Simulation summary

formula & case & theory & d$_{avg}$ of the bonds involved in the stretching mode [Å] & longitudinal interatomic force constant (Cartesian IFC) of the bond [eV/Å²] & H···O hydrogen bond distance [Å] \\
\hline
α-cristobalite SiO$_{2}$(101) slab bearing 4.9 single silanols (≡Si-OH) per square nanometer of surface & band of the O-H stretch of weakly hydrogen-bonded OH bonded to Si (the higher in wavenumber of 2 such; 2 modes per cell) at the reacting site before the step O-H* + Ru(EtCp)(dmpd) → O-Ru(dmpd)* + EtCpH (dmpd = 2,4-dimethylpentadienyl), cell covering 1.6 square nanometres & r2SCAN+rVV10 & 0.964 & 48.9 & 2.55 \\